Cu(substrate)/Ni3/Co1/Rh1/Zn1 strained by +2%
functional: Quantum ESPRESSO (ultrasoft)
work function: 4.56 eV